WPtAu [I4mm] by DFT (PBEsol) → electrical resistivity at 300 K 16.2 micro-ohm cm